amorphous MoO3 with 4.1 OH per nm² (a model of molybdenum's native oxide) versus methylated amorphous SiO2 (a model of SiOCH), with 2.8 Si-CH3 and 1.4 OH per nm², initial uptake of bis(ethylcyclopentadienyl)ruthenium with no inhibitor, precursor pressure at the surface 10 Pa; transition-state theory on optB88-vdW//r2SCAN+rVV10 (no better than guessing on published processes) (remark: r2SCAN+rVV10 missed its lab check on sticking probabilities; first steps on ideal surfaces, not a film's selectivity; one patch of a glass that a learned potential made; the slab may have a lower form; this approach missed its lab check on selectivity; uptake on SiOCH may be too high); log10 of the uptake rate on oxidised Mo over that on SiOCH (350 °C): 9.2